Calculated properties

Crystal  Theory  Remark  Result
cubic NbN(100)/cubic SrN<sub>2</sub>O<sub>6</sub>(100) stack  r²SCAN+rVV10 with HSE06 band edges  this method failed a lab check: a barrier's change between two metals on one substrate  electron barrier 0.780 eV; hole barrier 5.00 eV
α-Al(100) on top of high-temperature BaGeO<sub>3</sub>(001)  r²SCAN+rVV10  this method failed a lab check: work of separation  work of separation 0.794 J/m²
face-centered cubic Pt(110)/rhombohedral RbLaO<sub>2</sub>(10-14) stack, coincidence cell 2  r²SCAN+rVV10 with HSE06 band edges  this method failed a lab check: a barrier's change between two metals on one substrate  electron barrier 2.17 eV; hole barrier 2.57 eV
WSi<sub>2</sub>N<sub>4</sub>/MoTeSe van der Waals heterostructure  HSE06 with r²SCAN's spin-orbit shift  -  calculated lower sheet's gap 1.59 eV; calculated upper sheet's gap 2.73 eV
GaSb/Hg<sub>0.3125</sub>Zn<sub>0.125</sub>Cd<sub>0.375</sub>Mg<sub>0.1875</sub>Se interface, (110) orientation, at the in-plane lattice constant of GaSb  HSE06+SOC  this method failed a lab check: barrier for electrons  electron barrier from the first layer into the second -0.780 eV
cubic GaSb(110) on top of cubic CaO(100)  r²SCAN+rVV10  -  work of separation 0.387 J/m²; shortest distance across 1.91 Å; interface dipole 1.58 eV
orthorhombic SnS(100) on top of cubic LaAlO<sub>3</sub>(110)  r²SCAN+rVV10  -  work of separation 0.642 J/m²; shortest distance across 2.21 Å; interface dipole 0.163 eV
Fd-3m ZnGa2O4(111) on Fm-3m K2Te(111)  r²SCAN+rVV10  -  work of separation 1.66 J/m²; shortest distance across 2.49 Å; interface dipole 1.20 eV
Pnma GdGaO3(110) on P42/mnm TiO2(101)  r²SCAN+rVV10 with HSE06 band edges  4f levels left out  valence offset (film less substrate) -1.52 eV; conduction offset (film less substrate) 0.933 eV
cubic V<sub>3</sub>Si(100) on top of α-Al(100), coincidence cell 4  r²SCAN+rVV10  -  work of separation 3.15 J/m²; shortest distance across 2.62 Å; contact potential -0.179 eV
monoclinic PrNbO<sub>4</sub>(110) on top of cubic Si(111), coincidence cell 3  r²SCAN+rVV10  -  shortest distance across 1.68 Å
Ta3Ni on amorphous ZrO2  r²SCAN  a learned potential made the glass; this method failed a lab check: effective work function on HfO₂  effective work function 3.91 eV